Computed values

tetragonal AsB2N [P-4m2, #115], -1% biaxial strain in the (100) plane
functional: HSE
calculated minimum direct band gap: 0.641 eV

tetragonal AgBaFTe [P4/nmm, #129]
functional: GGA-PBEsol
m_e*: 0.25 m0

rhombohedral InN2Sc [R3m, #160]
functional: r2SCAN+rVV10
E_form: -1.04 eV/atom

nickeline (AsNi), +1.5% uniaxial strain along [0001]
functional: GGA-PBE
mean density of states in a window of roughly ±0.2 eV centred on E_F: 0.522 states/eV per atom
⟨v_F⟩: 6.022 10⁵ m/s

trigonal SiSn [P3m1, #156]
functional: PET-OMAD-S (machine-learned potential)
bulk modulus: 57 GPa

C15 V2Zr [Fd-3m, #227], on the lattice of ZrMo2
functional: GGA-PBEsol
mean density of states in a window of roughly ±0.2 eV centred on E_F: 2.475 states/eV per atom
Drude plasma energy ħω_p averaged over directions: 3.592 eV
direction-averaged ρλ: 7.802 10⁻¹⁶ Ω m²

zinc-blende BP
functional: r²SCAN
length of lattice vector a: 4.532 Å
mass per unit volume: 2.982 g/cc
average nearest-neighbor distance: 1.962 Å
shortest interatomic distance involving B: 1.962 Å
experimental value: a = 4.538 Å, density 2.9 g/cm³ (sphalerite, low-temperature form)

orthorhombic CdMg2 [Cmcm, #63]
functional: PET-OMAD-S (machine-learned potential)
isotropic aggregate V_S: 2.015 km/s
elastic Debye temperature θ_D: 244.0 K

tetragonal CaO4W [I4_1/a, #88]
functional: PET-OMAD-S (machine-learned potential)
shear modulus (VRH average): 28.38 GPa
VRH Young's modulus: 76.33 GPa
elastic constant C11: 143.0 GPa
elastic constant C12: 69.64 GPa
elastic constant C13: 47.53 GPa
elastic constant C33: 127.9 GPa
experimental value: shear modulus 37 GPa, Young's modulus 96 GPa, C11 146 GPa (tetragonal, single crystal, 298 K), C12 55.4 GPa (single crystal, 293 K), C13 39.2 GPa (tetragonal, single crystal, 298 K), C33 128 GPa (single crystal, 293 K)

cubic NNaZn [F-43m, #216]
functional: MACE-MPA-0 (machine-learned potential)
remark: without LO-TO splitting
highest phonon wavenumber at q = 0 (without LO–TO splitting): 368 1/cm

AlB2-type B2Y
functional: GGA-PBEsol
bulk modulus: 173 GPa

wurtzite AlN [P6_3mc, #186], -2.25% biaxial strain in the (0001) plane, other dimensions held
functional: HSE06@PBE
calculated minimum direct band gap: 6.114 eV
experimental value: unstrained AlN (wurtzite, P63mc): band gap 5.9 eV (300 K)